Simulation summary

Compound & Space group & Case & Method & Remark & Result \\
\hline
SiO2 & I41/amd & - & DFT (PBEsol) & doubtful & relative energy vs. the P6222 polymorph 119.6 meV/atom \\
Hf3Zr2N5 & R-3m & -0.5% biaxial strain in the (0001) plane & DFT (PBE) & - & a 3.206 Å; c 39.75 Å; theoretical density 11.09 g/cm³; average nearest-neighbour interatomic distance 2.256 Å; shortest Hf–neighbor distance in the first coordination shell 2.231 Å; maximum distance from Hf to its first-shell neighbors 2.280 Å \\
tetragonal AlLi2PTe & P4/mmm & - & PET-OMat-S (machine-learned potential) & - & softest optical mode frequency at q = 0 (negative if unstable) -58.38 cm^-1 \\
rhombohedral CdZnGeSiO6 & R3 & +1% uniaxial strain along [0001] & r2SCAN meta-GGA & - & strain-induced change in total energy 0.494 meV/atom; σ (uniaxial, tension positive) 1.837 GPa \\
HfGe3O8 & Cmmm & - & r2SCAN meta-GGA & - & cell volume per atom 10.1 Å^3/atom \\
Fe6PtAu & P4/mmm & - & EAM (force field) & without LO-TO splitting & highest-frequency Γ mode without LO–TO splitting 243 cm^-1 \\
cubic ReK2I6 & Fm-3m & - & PBE0@PBE & - & magnetic moment 0.33 μB/atom \\
hexagonal Fe19Tb5B6 & P6/mmm & - & DFT (PBE) & - & cell volume per atom 12.6 Å^3/atom \\
tetragonal SnSiC2 & P-4m2 & +3% biaxial strain in the (110) plane & rSCAN & - & calculated bandgap 0.98 eV \\
orthorhombic MoW3S6Se2 & Imm2 & - & PBE+D3(BJ) & - & cell volume per atom 18.0 Å^3/atom \\
orthorhombic TaBiBa2O6 & Pmm2 & - & MACE-MPA-0 (machine-learned potential) & doubtful: it includes the strain energy of another functional's geometry & ΔHf -2.60 eV atom⁻¹ \\
antiperovskite CdCNi3 & Pm-3m & - & MACE-MPA-0 (machine-learned potential) & - & cell volume per atom 11.5 Å^3/atom \\